{"compound": "hexagonal La₂O₃", "space_group": "P-3m1", "system": "complex of substitutional Hf on the La site and substitutional Hf on the La site (Hf_La–Hf_La), energetically preferred configuration in each charge state", "method": "HSEsol", "remark": "depends on the cell's size; its two charges lie on unlike sites or axes; not checked against measurements", "pressure derivative of the (+2/0) level position above the valence-band maximum [meV/GPa]": -2, "rate of change with pressure of EC − ET for the (+2/0) level [meV/GPa]": 3}